* TaWCN (R3m, no. 160): DFT (PBE) density of states N(E) averaged over approximately EF ± 0.2 eV 0.303 states/eV per atom, Fermi velocity averaged over the Fermi surface 6.925 10⁵ m/s
* ordered Ge₀.₂Si₀.₈C (R3m, no. 160): optB88-vdW density of states N(E) averaged over approximately EF ± 0.2 eV 0.162 states/eV per atom
* hafnium nitride (P6₃/mmc, no. 194), optimized at 5 GPa, initially NiAs-type: DFT-LDA density of states N(E) averaged over approximately EF ± 0.2 eV 0.380 states/eV per atom
* TiMoMn₂ (Fm3̄m, no. 225): r2SCAN meta-GGA density of states N(E) averaged over approximately EF ± 0.2 eV 0.291 states/eV per atom, Fermi velocity averaged over the Fermi surface 4.081 10⁵ m/s
* ordered Zn₀.₅Cd₀.₅S (P4/mmm, no. 123): DFT (PBEsol) (remark: doubtful) density of states N(E) averaged over approximately EF ± 0.2 eV 0.134 states/eV per atom
* Nb₂W₂Mo (I4/mmm, no. 139), +1.5% (001) biaxial strain: DFT-LDA density of states N(E) averaged over approximately EF ± 0.2 eV 0.548 states/eV per atom, strain energy per atom 10.92 meV/atom, average in-plane stress (σxx + σyy)/2 (tensile > 0) 7.362 GPa
* AuAl (Cmmm): rSCAN density of states N(E) averaged over approximately EF ± 0.2 eV 0.200 states/eV per atom, Fermi velocity averaged over the Fermi surface 13.67 10⁵ m/s
* ordered Hf₀.₂Ti₀.₈N (Immm, no. 71): revTPSS density of states N(E) averaged over approximately EF ± 0.2 eV 0.407 states/eV per atom
* ordered Sn₀.₅Ge₀.₅ (I4̄m2, no. 119): DFT-LDA density of states N(E) averaged over approximately EF ± 0.2 eV 0.413 states/eV per atom, Fermi velocity averaged over the Fermi surface 12.86 10⁵ m/s
* MnFePtNi (P4mm, no. 99): DFT (PBE) density of states N(E) averaged over approximately EF ± 0.2 eV 0.704 states/eV per atom, Fermi velocity averaged over the Fermi surface 3.764 10⁵ m/s, spin polarization P close to the Fermi level -40.09 %, maximum local spin moment 3.401 μ_B
* WTa₂Ge₂Si₄ (C2, no. 5): DFT (PBE) density of states N(E) averaged over approximately EF ± 0.2 eV 0.308 states/eV per atom
* Ti₂NiSi (I4̄m2, no. 119): revPBE density of states N(E) averaged over approximately EF ± 0.2 eV 0.955 states/eV per atom, Fermi velocity averaged over the Fermi surface 2.144 10⁵ m/s
* dimanganese phosphide (P6̄2m, no. 189): PW91 density of states N(E) averaged over approximately EF ± 0.2 eV 0.904 states/eV per atom, spin polarization P close to the Fermi level 56.20 %, maximum local spin moment 2.937 μ_B; vs expt.: ordered moment = 1.68 μB (hexagonal, for Mn, 4.2 K, Mn II site)
* CrTi₃HfN₅ (I4mm, no. 107): AM05 density of states N(E) averaged over approximately EF ± 0.2 eV 0.370 states/eV per atom, spin polarization P close to the Fermi level -11.72 %, maximum local spin moment 2.335 μ_B
* SnSi3Ge4 (P3m1), +1% biaxial strain in the (11-20) plane: DFT (PBE) density of states N(E) averaged over approximately EF ± 0.2 eV 0.030 states/eV per atom
* Nb₂Cu (P4/mmm, no. 123): LDA (VWN) density of states N(E) averaged over approximately EF ± 0.2 eV 0.732 states/eV per atom, Fermi velocity averaged over the Fermi surface 4.297 10⁵ m/s
* ruthenium(III) bromide (P6₃/mcm, no. 193), +1.2% (0001) biaxial strain: DFT-LDA density of states N(E) averaged over approximately EF ± 0.2 eV 0.664 states/eV per atom, strain energy per atom 1.263 meV/atom, average in-plane stress (σxx + σyy)/2 (tensile > 0) 0.708 GPa
* HfCo₃B₂ (P6/mmm, no. 191): r2SCAN meta-GGA (remark: doubtful) density of states N(E) averaged over approximately EF ± 0.2 eV 0.343 states/eV per atom
* ThCo₂ (P6/mmm, no. 191): r2SCAN+rVV10 (remark: doubtful: the average over energy may be far from the value at the Fermi level itself, and can even change the other way) density of states N(E) averaged over approximately EF ± 0.2 eV 1.204 states/eV per atom
* ordered Ta₀.₂Nb₀.₈N (Cm, no. 8), -1.5% (001) biaxial strain: DFT (PBEsol) density of states N(E) averaged over approximately EF ± 0.2 eV 0.109 states/eV per atom, strain energy per atom 11.36 meV/atom, average in-plane stress (σxx + σyy)/2 (tensile > 0) -11.45 GPa
* PtPdSi₂ (Pmc2₁, no. 26), (010)-plane biaxial strain: +3.6%, cell clamped out of plane: DFT (PBE) density of states N(E) averaged over approximately EF ± 0.2 eV 0.270 states/eV per atom, average in-plane stress (σxx + σyy)/2 (tensile > 0) 10.22 GPa
* La2RuScO6 (P4/mmm), at 3 GPa: DFT (PBE) density of states N(E) averaged over approximately EF ± 0.2 eV 0.286 states/eV per atom, spin polarization P close to the Fermi level -38.73 %
* ordered W₀.₅Mo₀.₅N (P6₃/mmc, no. 194), uniaxial strain ∥ [0001]: -0.75%: WC density of states N(E) averaged over approximately EF ± 0.2 eV 0.351 states/eV per atom
* cobalt monoboride (Pnma, no. 62): DFT-LDA (remark: doubtful) density of states N(E) averaged over approximately EF ± 0.2 eV 0.169 states/eV per atom
* NbMoN₂ (P3̄m1, no. 164), uniaxial strain ∥ [0001]: -3%: revTPSS density of states N(E) averaged over approximately EF ± 0.2 eV 0.400 states/eV per atom
* WZrS₂Te₂ (P6̄m2, no. 187), +1% (0001) biaxial strain: r2SCAN meta-GGA density of states N(E) averaged over approximately EF ± 0.2 eV 0.470 states/eV per atom
* RhCo₂ (P3̄m1, no. 164), -1% (0001) biaxial strain: DFT (PBEsol) density of states N(E) averaged over approximately EF ± 0.2 eV 1.013 states/eV per atom, spin polarization P close to the Fermi level -7.90 %, maximum local spin moment 1.700 μ_B, strain energy per atom 3.896 meV/atom, average in-plane stress (σxx + σyy)/2 (tensile > 0) -5.761 GPa
* rock-salt scandium nitride (Fm3̄m, no. 225), uniaxial strain ∥ [001]: +1%: optB88-vdW density of states N(E) averaged over approximately EF ± 0.2 eV 0.018 states/eV per atom, strain energy per atom 1.173 meV/atom, uniaxial stress σ (positive in tension) 3.245 GPa
* zirconium disulfide (Fm3̄m, no. 225): LDA+SOC (remark: doubtful) density of states N(E) averaged over approximately EF ± 0.2 eV 0.202 states/eV per atom
* TiTaNb₂N₄ (P3m1, no. 156), (0001)-plane biaxial strain: +3%, cell clamped out of plane: DFT-LDA density of states N(E) averaged over approximately EF ± 0.2 eV 0.323 states/eV per atom
* hexagonal tungsten carbide, keeping the WN lattice: PBEsol+SOC density of states N(E) averaged over approximately EF ± 0.2 eV 0.131 states/eV per atom
* NaBiNb₂O₆ (P4mm, no. 99): DFT (PBE) density of states N(E) averaged over approximately EF ± 0.2 eV 0.441 states/eV per atom